We ran hybrid DFT (HSE06) on Sr$_{2}$CrWO$_{6}$ (I4/m) and found that its net magnetic moment is 0.20 μB/atom.
We ran PBEsol+SOC on DyWO$_{4}$ (Cmmm) and found that its net magnetic moment is 0.66 μB/atom.
We ran hybrid DFT (HSE06) on CuMnAs (P4/nmm) (-1% biaxial strain in the (001) plane) (remark: not the ground state; doubtful: it relaxed to a cell whose proportions differ from the given one's by over 8%) and found that its net magnetic moment is 1.62 μB/atom.
We ran optB88-vdW on FeCo5 (P-62m) and found that its net magnetic moment is 1.67 μB/atom.
When Fr$_{2}$MnI$_{2}$Cl$_{4}$ (I4/mmm) is calculated with MGGAC, the net magnetic moment is 0.33 μB/atom.
We ran hybrid DFT (HSE06) on Co$_{3}$NiCu$_{8}$ (P$\bar{3}$m1) and found that its net magnetic moment is 0.59 μB/atom.
As measured, FeNiSb (C1_b half-Heusler, F-43m) has a saturation moment per atom of 0.787 μB. When FeNiSb (P$\bar{6}$2m) is calculated with DFT (r2SCAN) (remark: not the ground state), the net magnetic moment is 0.93 μB/atom.
We ran SOGGA on FeAs$_{2}$O (Pmc2$_{1}$) (-3.6% uniaxial deformation along [100], cell otherwise fixed) and found that its net magnetic moment is 0.00 μB/atom.
When ErInCu4 (F-43m) is calculated with LDA+U, the net magnetic moment is 0.50 μB/atom.
We ran DFT (PBEsol) on CoPdNi$_{2}$N (P4/mmm) (remark: not the ground state) and found that its net magnetic moment is 0.00 μB/atom.
We ran DFT (PBEsol) on TaNbMn (Imma) and found that its net magnetic moment is 0.21 μB/atom.
We ran DFT (PBEsol) on NiZrF$_{6}$ (Fm$\bar{3}$m) (biaxial ε$_{∥}$ = +1.5%, (001) plane) and found that its net magnetic moment is 0.25 μB/atom.
We ran hybrid DFT (HSE06) on NbVF6 (I4/mmm) (+3% biaxial strain in the (001) plane) and found that its net magnetic moment is 0.00 μB/atom.
We ran rev-vdW-DF2+SOC on theta-MnN (biaxial ε$_{∥}$ = +1.6%, (001) plane) and found that its net magnetic moment is 0.00 μB/atom.
When GdNbO$_{4}$ (P2/c) is calculated with r2SCANh, the net magnetic moment is 1.17 μB/atom.
We ran hybrid DFT (HSE06) on TiTa2Mn3 (P4/mmm) and found that its net magnetic moment is 0.00 μB/atom.
We ran rVV10+SOC on VSn$_{2}$S$_{5}$Se (P3m1) and found that its net magnetic moment is 0.11 μB/atom.
Experimentally, ScCo2Sn (Fm-3m) has a saturation moment per atom of 0.255 μB (at 4.2 or 5 K). We ran DFT (r2SCAN) on L21 ScCo$_{2}$Sn and found that its net magnetic moment is 0.29 μB/atom.
We ran DFT (r2SCAN) on FeGeN$_{2}$ (P6$_{3}$/mmc) and found that its net magnetic moment is 0.51 μB/atom.
When Cu2SnSiO6 (Pmm2) (+1.5% shear strain between [100] and [010]) is calculated with DFT (PBEsol) (remark: not the ground state; doubtful: it relaxed to a cell whose proportions differ from the given one's by over 8%), the net magnetic moment is 0.19 μB/atom.
We ran DFT (LDA) on Cs$_{2}$MoOF$_{5}$ (I4mm) (biaxial ε$_{∥}$ = -3.6%, (001) plane) and found that its net magnetic moment is 0.11 μB/atom.
We ran r2SCAN+rVV10 on Sr2MnSnO6 (I4/m) (-2.4% biaxial strain in the (001) plane) and found that its net magnetic moment is 0.30 μB/atom.
In experiments on unstrained FeCo2Ga (Fm-3m), the saturation moment per atom is 1.29 μB. When Heusler FeCo$_{2}$Ga (biaxial ε$_{∥}$ = +2.4%, (001) plane) is calculated with HSE03, the net magnetic moment is 1.55 μB/atom.
When Mn$_{3}$Sn (P4mm) is calculated with r2SCAN+SOC, the net magnetic moment is 0.00 μB/atom.